Q: What does r²SCAN give for Ga$_4$GeSb$_2$Se [I$\bar{4}$]?
A: The electrons' distance to the next band at their edge is 1.15 eV, the holes' least distance to the next band, among the states near their edge is 0.00 eV, the hole mass in the lightest direction is 0.33 mₑ, the hole mass in the heaviest direction is 0.43 mₑ, the distance from the holes' edge to the other spin's is 0.00 eV and the holes' distance to the next band at their edge is 0.00 eV.

Task: estimate the r²SCAN result for YPdPb [P$\bar{6}$2m].
Answer: formation energy -0.81 eV per atom